First-principles data

ZnTl2SnSb4 (zinc thallium tin antimonide) in I-42m
functional: HISS
calculated bandgap: 0.00 eV

MgNiO2 (magnesium nickel oxide) in Pmmm, ε_[001] = -4.5%, uniaxial
functional: DFT-r2SCAN
frequency of the highest optical mode at Γ in the computed cell: 648.9 1/cm
maximum atom-resolved spin moment: 1.563 μ_B
energy difference ΔE with respect to the unstrained lattice: 21.99 meV per atom
uniaxial normal stress (compression negative): -18.51 GPa

stannite Cu2ZnGeTe4, ε_[100] = -1.5%, uniaxial
functional: DFT-r2SCAN
remark: without LO-TO splitting
highest Γ-point phonon frequency: 224 1/cm

AlSiTe3 in C2/m, +1.5% biaxial strain parallel to (001), zero out-of-plane strain
functional: GLLB-SC
calculated bandgap: 2.14 eV

B3 aluminum arsenide
functional: rMGGAC
calculated bandgap: 2.25 eV
experiment: band gap 2.15 eV (zincblende, 300 K, indirect)

K2AgSb in Cmcm, -2.25% uniaxial strain along [100]
functional: DFT (LDA)
energy difference ΔE with respect to the unstrained lattice: 2.172 meV per atom
uniaxial normal stress (compression negative): -0.991 GPa

Cu2SiS3 in Cmc21, ε_[100] = +1%, uniaxial
functional: SevenNet-l3i5 (machine-learned potential)
V/N: 17.9 Å³/atom

ZrSn2Se6 (zirconium tin selenide) in C2/m, lattice parameters set to ZrSn2S6 values
functional: rVV10
⟨dNN⟩: 2.699 Å
average distance from the Se site to its 3 nearest neighbors: 2.714 Å

CdNS3 in R-3
functional: vdW-DF-cx
remark: doubtful: it includes the strain energy of another functional's geometry
ΔEf: -0.05 eV atom⁻¹

Pb7Se5Te2 in R-3m
functional: PET-MAD-S 1.6 (machine-learned potential)
lowest zone-centre optic mode frequency (negative when imaginary): 20.79 1/cm

ScZrBi in I4/mmm
functional: DFT-HSE06
compression modulus: 82 GPa

Cu2GaBTe3Se in P1
functional: SCAN
remark: doubtful: it includes the strain energy of another functional's geometry
mixing enthalpy with respect to I-4 Cu2GaBSe4 and I-4 Cu2GaBTe4: 13.86 meV per atom

intermetallic TaRu7 in P-6m2
functional: SevenNet-0 (machine-learned potential)
modulus of rigidity (Hill average): 33.34 GPa
Hill-averaged Young's modulus: 96.18 GPa
c11: 319.7 GPa
c12: 270.7 GPa
c13: 228.1 GPa
c33: 420.8 GPa

KYTe2 (potassium yttrium telluride) in P-3m1
functional: DFT-PBEsol
lowest zone-centre optic mode frequency (negative when imaginary): 83.11 1/cm
direction-averaged optical dielectric constant: 6.918
long-wavelength index of refraction (isotropic average): 2.630

TiHf2B6 (titanium hafnium boride) in P6/mmm
functional: DFT-r2SCAN
electronic DOS in a window of about ±0.2 eV centered on the Fermi energy: 0.113 states/eV per atom

SrMg2Ti2O7 (strontium magnesium titanium oxide) in Imm2, ε_[100] = -2%, uniaxial
functional: DFT-PBEsol
V/N: 11.0 Å³/atom